Sc4HfRu (P4/mmm) | PET-OMAD-S (machine-learned potential) | shear modulus (Hill average): 28.13 GPa | Young's modulus (Hill average): 73.86 GPa | elastic constant C11: 141.8 GPa | elastic constant C12: 23.01 GPa | elastic constant C13: 53.37 GPa | elastic constant C33: 69.11 GPa
ZrTeS$_4$, Sb$_\text{S}$ defect (next to 2 Te and 1 Zr) in a sheet, 1-in-48 replacement | HSE12s (remark: doubtful: the cells may differ in a second way, such as a distortion that only some of them made, so their differences needn't come from the stated change) | computed widest gap near the Fermi level: 1.235 eV | computed gap between filled and empty levels: 0.548 eV
Au8Al (C2/m), (100) surface, 17.6 Å film | PBEsol | work function: 4.95 eV
(010) Pb$_4$Cd$_2$S$_3$Se$_3$ surface (C2/m), d$_{slab}$ = 12.4 Å | HISS+SOC | computed smallest direct gap: 1.569 eV
LaNi2BiAs (P4/nmm) | HSE06 (remark: doubtful: it includes the strain energy of another functional's geometry) | energy of formation: -0.75 eV/atom
W$_5$Ag, (010) thin film, roughly 14 Å in thickness, corresponding to a {100} face of the cubic parent | PBEsol | work function: 4.47 eV
(010) GeSi$_5$ surface (Pmn2$_1$), slab thickness 11.6 Å, H-passivated | PBEsol | surface energy relative to the bulk and H2 molecules: 0.248 J/m²
(101) RhCu$_4$Zn$_5$ surface (P4/mmm), d$_{slab}$ = 5.8 Å | vdW-DF-cx | work function: 3.96 eV
Co3AgAl4 (Im-3m) | PET-OMat-S (machine-learned potential) | volume: 12.8 Å³/atom
BeZnS$_2$ (I$\bar{4}$2d), Ga$_\text{Zn}$ defect, 1-in-8 replacement | MS-B86bl (remark: doubtful: it includes the strain energy of another functional's geometry) | substitution energy: 1.78 eV
BaGa3Si (I4mm) | PBEsol | density of states within about 0.4 eV of the Fermi level: 0.267 states/eV per atom
(100) LaIrRhAs$_2$ surface (P4/nmm), d$_{slab}$ = 6.5 Å | HISS | work function: 3.98 eV
TaFe (Pm$\bar{3}$m), Nb$_\text{Ta}$ defect, 1-in-16 replacement | r2SCAN | substitution energy: 0.22 eV
TaNb$_{14}$Mo (P4/mmm), neutral Vac$_\text{Nb}$ defect (site 2 of 5), simulation box of 32 atoms | HSE12 | density of states within about 0.4 eV of the Fermi level: 0.952 states/eV per atom
HfZr$_3$S$_7$Se (P3m1), Nb$_\text{Zr}$ defect (site 1 of 3), 1-in-9 replacement | r²SCAN+D3(BJ) | computed gap between filled and empty levels: 0.000 eV
A15 Ta$_3$Sn, Ca$_\text{Sn}$ defect, 1-in-8 replacement | rev-vdW-DF2 (remark: doubtful: it includes the strain energy of another functional's geometry) | substitution energy: 3.28 eV
CaMgC$_3$ (Pmn2$_1$) | LDA | transverse speed of sound in a polycrystal: 3.433 km/s | elastic Debye temperature: 475.7 K
Pt$_2$CuAl (Pmmm) | MVS | density of states within about 0.4 eV of the Fermi level: 0.229 states/eV per atom
Zr$_2$TiSe$_3$Te$_3$ (Cm), Br$_\text{Se}$ defect (next to 3 Zr), 1-in-9 replacement | r2SCAN | density of states within about 0.4 eV of the Fermi level: 0.376 states/eV per atom
TiPd6In (P4/mmm), neutral Pd vacancy (next to 2 In, 8 Pd and 2 Ti), 32-atom cell | r2SCAN | density of states within about 0.4 eV of the Fermi level: 0.409 states/eV per atom
SrCaHgP$_2$ (Cmc2$_1$) | vdW-DF3-opt1 (remark: doubtful: it includes the strain energy of another functional's geometry) | energy of formation: -0.94 eV/atom
Ca$_2$Pd$_2$Cu (Immm) | r2SCAN | lattice constant a: 4.268 Å | lattice constant b: 5.610 Å | lattice constant c: 8.577 Å | density: 5.766 g/cm³ | mean distance to the nearest neighbour: 2.721 Å | shortest distance between two atoms: 2.566 Å
Sr$_3$Ca$_3$As$_4$P$_2$ (P$\bar{6}$2m), Ge$_\text{P}$ defect, 1-in-6 replacement | PBEsol (remark: doubtful) | net spin moment of the cell: 0.247 μB | largest spin moment on one atom: 0.040 μB
Ga$_4$AlAs$_5$ (I$\bar{4}$), Pb$_\text{Al}$ defect, 1-in-4 replacement | optB88-vdW (remark: doubtful: it includes the strain energy of another functional's geometry) | substitution energy: 2.00 eV
Fe$_3$PtNi$_{12}$ (Pmmm), neutral Ni$_\text{Fe}$ defect (site 1 of 2), 32-atom supercell, referenced to the pure elements | r2SCAN | defect formation energy: 0.51 eV
YFBr$_2$, I$_\text{Br}$ defect in a sheet, 1-in-18 replacement | r2SCAN | electron affinity: 3.54 eV
tin sesquiselenide (R$\bar{3}$m), 2D sheet, 3-layer | PBEsol+D3(BJ) | density of states within about 0.2 eV of the Fermi level: 0.397 states/eV per atom
MoFeIr6 (P4/mmm), neutral Mo vacancy, 32-atom cell | r2SCAN (remark: not the ground state) | mean outward shift of the defect site's first shell of neighbours: -0.010 Å | largest shift of a host atom: 0.040 Å
chalcopyrite zinc silicon diarsenide, Sb$_\text{Zn}$ defect, 1-in-16 replacement | SOGGA (remark: doubtful: it includes the strain energy of another functional's geometry) | substitution energy: 2.89 eV
Ag$_7$Cu$_2$ (C2/m) | BEEF-vdW (remark: doubtful: it includes the strain energy of another functional's geometry) | energy of formation: 0.07 eV/atom
Sr2FeTaO6 (Fm-3m) | SOGGA (remark: not the ground state; doubtful: the moment doesn't fit the electron count, so bands are partly filled on this k-mesh) | computed gap between filled and empty levels: 0.000 eV
Si$_4$CGe$_3$ (P$\bar{4}$m2) | r2SCAN | lattice constant a: 3.701 Å | lattice constant c: 10.58 Å